Crystal, System, Functional, Remark, Ground-state QTAIM charge of Hf [e], Atoms-in-molecules (AIM) charge on Hf with the core vacancy present and its charge counted [e]
monoclinic HfO2(-111) hydroxylated to 2.3 bridged and 2.3 terminal OH groups/nm², "surface Hf atom (bonded to 5 O, and to F of the adsorbate; 2.0 Å below the adsorbate-free surface's top heavy atom) beside reacted NF3 (split into FN (on O) and 2 × F (on Hf)), adsorption density 0.76 nm⁻²", r²SCAN on r²SCAN+rVV10 geometries, other products may be lower, 2.62, 2.77